First-principles data

Calculations on the polar o-phase of Hf₀.₂₅Zr₀.₇₅O₂ (Pca2₁) (zero pressure, single Zr₂₄Hf₈O₆₄ SQS realization, uniform (no nucleation or domain walls) switching via Pbcm with through-plane O displacement past the cations) with PBEsol (remark: not checked against measurements) yield a switching barrier of 143.6 meV per formula unit and a spontaneous polarization (half the charge switched along c) of 66.6 μC/cm². Calculations on polar o-Hf₀.₅Zr₀.₅O₂ with 6.25% of the cations replaced by Sc and 1.56% of the O sites left vacant as compensation ((111) film, equibiaxial strain 0%, one SQS realization (Hf₁₅Zr₁₅Sc₂O₆₃), lowest unconstrained path found for polarization switching in 32 f.u.) with r2SCAN (remark: not checked against measurements; its saddle is one of uniform reversal) yield a switching barrier of 45.8 meV per formula unit. With r²SCAN+rVV10, we obtain for orthorhombic Pca21 ZrO₂ in which Ce occupies 12.5% of the cation sites as a cluster of neighbouring dopants (zero stress, Zr₂₈Ce₄O₆₄ supercell, homogeneous switching via Pbcm with O atoms crossing the cation planes) (remark: not checked against measurements) a switching barrier of 131.4 meV per formula unit, an energy of the reversed state relative to the start, with the dopants left in place of 0.0 meV per formula unit and a spontaneous polarization (half the charge switched along c) of 71.1 μC/cm². Calculations on wurtzite ZnO with Cd on 16.7% of the cation sites (stress-free, one quasi-random Zn40Cd8O48 cell, uniform polarization reversal through the layered hexagonal structure) with HSE06 on r²SCAN+rVV10 geometries (remark: not checked against measurements) yield a switching barrier of 127.4 meV per formula unit. With LDA, we obtain for polar orthorhombic (Pca21) Hf0.5Zr0.5O2 with Y on 6.25% of the cation sites and compensating vacancies on 1.56% of the O sites ((001) film at +2% biaxial strain, one quasi-random Hf15Zr15Y2O63 cell, uniform polarization reversal through the tetragonal structure) (remark: not checked against measurements; the tetragonal structure is no minimum here, so the path may pass by others) a switching barrier of 45.7 meV per formula unit, an energy of the reversed state relative to the start, with the dopants left in place of 13.4 meV per formula unit and a spontaneous polarization (half the charge switched along c) of 46.1 μC/cm². Calculations on wurtzite GaN with 41.7% Sc on the cation sublattice (Ga₂₈Sc₂₀N₄₈ SQS (one configuration), (0001) film strained biaxially by -2%, homogeneous +P to -P or reverse switching through the layered hexagonal structure) with LDA (remark: not checked against measurements) yield a switching barrier of 378.7 meV per formula unit and an energy of the reversed state relative to the start, with the dopants left in place of -1.5 meV per formula unit. With HSE06 on r²SCAN+rVV10 geometries, we obtain for wurtzite-structure GaN ((0001) thin film, +1% epitaxial strain, lowest unconstrained path found for ferroelectric switching of 48 f.u.) (remark: not checked against measurements) a switching barrier of 113.6 meV per formula unit. With PBEsol, we obtain for polar orthorhombic Hf₀.₅Zr₀.₅O₂ (space group Pca2_1) with 6.25% of the cations replaced by In and 6.25% by Ta (σ = 0, Hf₁₄Zr₁₄In₂Ta₂O₆₄ SQS (one configuration), homogeneous P reversal through P4_2/nmc) (remark: not checked against measurements) a switching barrier of 56.4 meV per formula unit, an energy of the reversed state relative to the start, with the dopants left in place of -1.8 meV per formula unit and a spontaneous polarization (half the charge switched along c) of 54.0 μC/cm². With PBEsol, we obtain for wurtzite Ga₀.₇₅Sc₀.₂₅N with oxygen substituted on 12.5% of anion sites and a compensating cation-vacancy concentration of 4.17% of cation sites (0 GPa, one Ga₃₄Sc₁₂N₄₂O₆ quasirandom supercell, lowest of the unconstrained ferroelectric switching paths found, 48 formula units) (remark: not checked against measurements) a switching barrier of 76.5 meV per formula unit. Calculations on polar orthorhombic (Pca21) HfO2 with Ca on 3.12% of the cation sites, compensating vacancies on 1.56% of the O sites and uncompensated vacancies on 1.56% of the O sites (stress-free, one quasi-random Hf31CaO62 cell, uniform polarization reversal through the tetragonal structure) with r²SCAN+rVV10 (remark: not checked against measurements) yield a switching barrier of 73.2 meV per formula unit, an energy of the reversed state relative to the start, with the dopants left in place of 26.2 meV per formula unit and a spontaneous polarization (half the charge switched along c) of 49.6 μC/cm². With LDA, we obtain for polar orthorhombic (Pca21) HfO2 with Ce on 6.25% of the cation sites ((111) film at -2% biaxial strain, one quasi-random Hf30Ce2O64 cell, uniform polarization reversal with oxygen crossing the cation planes, through Pbcm) (remark: not checked against measurements) a switching barrier of 142.1 meV per formula unit, an energy of the reversed state relative to the start, with the dopants left in place of 6.1 meV per formula unit and a spontaneous polarization (half the charge switched along c) of 67.5 μC/cm². Calculations on polar orthorhombic (Pca21) Hf0.5Zr0.5O2 ((001) film at +1% biaxial strain, one quasi-random Hf16Zr16O64 cell, uniform polarization reversal with oxygen crossing the cation planes, through Pbcm) with HSE06 on r²SCAN+rVV10 geometries (remark: not checked against measurements) yield a switching barrier of 188.2 meV per formula unit. With LDA, we obtain for wurtzite AlN with Sc on 33.3% of the cation sites, with the dopants filling adjacent basal planes in turn (stress-free, Al32Sc16N48 cell, uniform polarization reversal through the layered hexagonal structure) (remark: not checked against measurements) a switching barrier of 64.5 meV per formula unit and an energy of the reversed state relative to the start, with the dopants left in place of -6.0 meV per formula unit. With r2SCAN, we obtain for B4-type GaN with 50% of its cation sites occupied by Sc, columnar dopant ordering along the c axis (lowest unconstrained ferroelectric switching pathway identified for 48 f.u., Ga₂₄Sc₂₄N₄₈ supercell, zero external stress) (remark: not checked against measurements) a switching barrier of 67.8 meV per formula unit. Calculations on wurtzite-structure ZnO (ε = -1% (biaxial), (0001) film, collective wurtzite-to-wurtzite inversion via the layered-hexagonal geometry) with LDA (remark: not checked against measurements) yield a switching barrier of 331.6 meV per formula unit. Calculations on Ce-doped polar orthorhombic Hf₀.₅Zr₀.₅O₂ (Pca2₁) with Ce on 6.25% of cation sites ((111) layer under equibiaxial strain of +3%, one Hf₁₅Zr₁₅Ce₂O₆₄ special quasi-random cell, domain-wall-free switching through Pbcm with oxygen displaced across the cation layers) with PBEsol (remark: not checked against measurements) yield a switching barrier of 169.4 meV per formula unit, an energy of the reversed state relative to the start, with the dopants left in place of -9.9 meV per formula unit and a spontaneous polarization (half the charge switched along c) of 75.9 μC/cm². With PBEsol, we obtain for polar orthorhombic ZrO₂ (space group Pca2_1) with 12.5% of the cations replaced by In and 12.5% by Nb (σ = 0, Zr₂₄In₄Nb₄O₆₄ SQS (one configuration), homogeneous P reversal through P4_2/nmc) (remark: not checked against measurements) a switching barrier of 35.8 meV per formula unit, an energy of the reversed state relative to the start, with the dopants left in place of 0.3 meV per formula unit and a spontaneous polarization (half the charge switched along c) of 53.2 μC/cm². Calculations on polar orthorhombic (Pca21) HfO2 with Gd on 6.25% of the cation sites and compensating vacancies on 1.56% of the O sites (stress-free, one quasi-random Hf30Gd2O63 cell, lowest unconstrained path found for polarization reversal in 32 formula units) with PBEsol (remark: not checked against measurements) yield a switching barrier of 49.3 meV per formula unit. Calculations on polar o-ZrO₂ with 3.12% of the cations replaced by Ca and 1.56% of the O sites left vacant as compensation ((001) film, equibiaxial strain -3%, one SQS realization (Zr₃₁CaO₆₃), lowest unconstrained path found for polarization switching in 32 f.u.) with r²SCAN+rVV10 (remark: not checked against measurements; the path passes a structure below both polar states) yield a switching barrier of 21.3 meV per formula unit. With LDA, we obtain for polar o-HfO₂ with 12.5% of the cations replaced by B and 3.12% of the O sites left vacant as compensation (σ = 0, Hf₂₈B₄O₆₂ SQS (one configuration), homogeneous P reversal through P4_2/nmc) (remark: not checked against measurements; the tetragonal structure is no minimum here, so the path may pass by others) a switching barrier of 107.8 meV per formula unit, an energy of the reversed state relative to the start, with the dopants left in place of 17.6 meV per formula unit and a spontaneous polarization (half the charge switched along c) of 44.6 μC/cm². Calculations on polar orthorhombic (Pca21) HfO2 with Se on 6.25% of the anion sites (zero stress, Hf₃₂O₆₀Se₄ supercell, homogeneous switching via Pbcm with O atoms crossing the cation planes) with HSE06 on r²SCAN+rVV10 geometries (remark: not checked against measurements) yield a switching barrier of 94.2 meV per formula unit. Calculations on polar o-Hf₀.₅Zr₀.₅O₂ with 12.5% of the cations replaced by Y and 3.12% of the O sites left vacant as compensation (zero pressure, single Hf₁₄Zr₁₄Y₄O₆₂ SQS realization, uniform (no nucleation or domain walls) switching via Pbcm with through-plane O displacement past the cations) with HSE06 on r²SCAN+rVV10 geometries (remark: not checked against measurements) yield a switching barrier of 191.6 meV per formula unit. Calculations on Sn-doped polar orthorhombic ZrO₂ (Pca2₁) with Sn on 6.25% of cation sites (σ = 0, Zr₃₀Sn₂O₆₄ SQS (one configuration), homogeneous P reversal through P4_2/nmc) with LDA (remark: not checked against measurements) yield a switching barrier of 35.9 meV per formula unit, an energy of the reversed state relative to the start, with the dopants left in place of 0.8 meV per formula unit and a spontaneous polarization (half the charge switched along c) of 54.9 μC/cm². With PBEsol, we obtain for Ti-doped polar orthorhombic ZrO₂ (Pca2₁) with Ti on 6.25% of cation sites ((001) epitaxial film, biaxial strain of -3%, alloy modelled by one Zr₃₀Ti₂O₆₄ SQS, spatially uniform switching where the spacer layers turn polar and the polar layers turn into spacers) (remark: not checked against measurements) a switching barrier of 46.9 meV per formula unit, an energy of the reversed state relative to the start, with the dopants left in place of 0.0 meV per formula unit and a spontaneous polarization (half the charge switched along c) of 65.7 μC/cm². With PBEsol, we obtain for wurtzite AlN with 8.33% In on the cation sublattice ((0001) film, equibiaxial strain +3%, one SQS realization (Al₄₄In₄N₄₈), lowest unconstrained path found for polarization switching in 48 f.u.) (remark: not checked against measurements) a switching barrier of 75.7 meV per formula unit. With r2SCAN, we obtain for orthorhombic Pca21 HfO₂ in which Ce occupies 12.5% of the cation sites as a cluster of neighbouring dopants (lowest unconstrained ferroelectric switching pathway identified for 32 f.u., Hf₂₈Ce₄O₆₄ supercell, zero external stress) (remark: not checked against measurements; its saddle is one of uniform reversal) a switching barrier of 50.4 meV per formula unit. With r²SCAN+rVV10, we obtain for polar orthorhombic (Pca21) Hf0.5Zr0.5O2 with Gd on 6.25% of the cation sites and compensating vacancies on 1.56% of the O sites ((111) film at 0% biaxial strain, one quasi-random Hf15Zr15Gd2O63 cell, uniform polarization reversal with oxygen crossing the cation planes, through Pbcm) (remark: not checked against measurements) a switching barrier of 144.0 meV per formula unit, an energy of the reversed state relative to the start, with the dopants left in place of 4.0 meV per formula unit, a spontaneous polarization (half the charge switched along c) of 66.0 μC/cm² and a spontaneous polarization (normal to the film) of 38.4 μC/cm². Calculations on polar orthorhombic (Pca21) ZrO2 with Sn on 12.5% of the cation sites (stress-free, one quasi-random Zr28Sn4O64 cell, uniform polarization reversal through the tetragonal structure) with LDA (remark: not checked against measurements) yield a switching barrier of 33.8 meV per formula unit, an energy of the reversed state relative to the start, with the dopants left in place of -0.4 meV per formula unit and a spontaneous polarization (half the charge switched along c) of 53.1 μC/cm². With LDA, we obtain for wurtzite Al₀.₇₅Sc₀.₂₅N with 4.17% Y on the cation sublattice (cell relaxed to zero stress, single Al₃₄Sc₁₂Y₂N₄₈ SQS, all units switched together via the layered hexagonal phase) (remark: not checked against measurements) a switching barrier of 88.7 meV per formula unit and an energy of the reversed state relative to the start, with the dopants left in place of 7.2 meV per formula unit. Calculations on polar orthorhombic (Pca21) Hf0.5Zr0.5O2 with Er on 6.25% of the cation sites and compensating vacancies on 1.56% of the O sites (stress-free, one quasi-random Hf15Zr15Er2O63 cell, uniform polarization reversal with oxygen crossing the cation planes, through Pbcm) with PBEsol (remark: not checked against measurements) yield a switching barrier of 149.5 meV per formula unit, an energy of the reversed state relative to the start, with the dopants left in place of 3.2 meV per formula unit and a spontaneous polarization (half the charge switched along c) of 66.3 μC/cm². Calculations on wurtzite AlN with 33.3% Gd on the cation sublattice (Al₃₂Gd₁₆N₄₈ SQS (one configuration), (0001) film strained biaxially by -2%, homogeneous +P to -P or reverse switching through the layered hexagonal structure) with r2SCAN (remark: not checked against measurements) yield a switching barrier of 460.6 meV per formula unit and an energy of the reversed state relative to the start, with the dopants left in place of 5.2 meV per formula unit. With r2SCAN, we obtain for polar orthorhombic Hf₀.₅Zr₀.₅O₂ (space group Pca2_1) with 6.25% of the cations replaced by Ga and 3.12% of the anions replaced by F (σ = 0, Hf₁₅Zr₁₅Ga₂O₆₂F₂ SQS (one configuration), homogeneous P reversal through P4_2/nmc) (remark: not checked against measurements; the tetragonal structure is distorted) a switching barrier of 48.3 meV per formula unit, an energy of the reversed state relative to the start, with the dopants left in place of 23.3 meV per formula unit and a spontaneous polarization (half the charge switched along c) of 43.8 μC/cm².